r²SCAN run on tetragonal MoGeSi [No. 107] finished: average volume per atom = 14.2 A^3/atom
r²SCAN+rVV10 run on NaTaTe2 [P21/m], (001) surface finished: surface energy γ = 0.51 J/m²
PBEsol run on hexagonal Zr3Ta2BeGa3 [No. 193], (10-10) facet finished: workfunction = 4.89 eV
r²SCAN run on Co3Ni2BeGe3 [P63/mcm] finished: average volume per atom = 11.2 A^3/atom